Computed values

Task: estimate the a mean-field microkinetic model on rev-vdW-DF2 (worse than guessing on published processes) result for thermal ALD of Ru on Ru(0001) from Ru(cymene)(chd), then H2 (doses: 10 Pa for 2 s then 100 Pa for 10 s, with 5 s purges, chd: 1,3-cyclohexadiene, cymene: p-cymene) (remark: this model missed its lab check; the model has no sink for the precursor's carbon, so any that stays limits growth; no growth of Ru; that may be false, as this functional puts deposition too far uphill).
Answer: net Ru deposition per ALD cycle at 200 °C 0.00 atoms/nm²